DFT results

With r²SCAN on r²SCAN+rVV10 geometries, we obtain for a Cl atom (bonded to Al; accepting an H bond from O) of intact adsorbed AlCl on (101) surface of α-cristobalite SiO<sub>2</sub> with a single-silanol density of 4.9 nm⁻² (areal coverage of 0.61 per square nanometer) (remark: at best metastable, as a reacted form is lower) a Bader charge on Cl in the ground state of -0.83 e, a QTAIM charge of Cl in the presence of the core hole, including the hole's charge of -0.03 e and a number of electrons gained by the adsorbate on core-hole formation from Bader analysis, which overestimates the charge transfer of 0.15.
With r²SCAN+rVV10, we obtain for a T-phase (P42/nmc) Hf<sub>0.5</sub>Zr<sub>0.5</sub>O<sub>2</sub> (110) film with 6 layers of metal ions and vacuum on both sides (indices based on a 3.6 × 3.6 × 5.2 Å unit cell, alternating Hf/Zr layers, 2 extra O (peroxo) per 26 Å² on each side) (remark: not checked against measurements; only metastable; rough) a ΔE(S→T) of 3.6 eV.
With r²SCAN+rVV10, we obtain for free-standing rs-ZnO(110) (bulk space group Fm-3m, thickness of 3 cation layers) (before adsorption) (remark: this method missed its lab check; it may have no barrier to the lower form; only metastable) a Δd_1,2/d<sub>bulk</sub> (cation layers counted from the surface, average of both surfaces) of -5.5 %.
With optB88-vdW//rev-vdW-DF2, we obtain for SiHCl<sub>2</sub> adsorbed on the Si-terminated NiSi<sub>2</sub>(111) surface (remark: the same calculation in rev-vdW-DF2 missed its lab check) a ΔE<sub>form</sub> with HCl, SiH<sub>4</sub> and H<sub>2</sub> gases as the energy reference of -2.54 eV.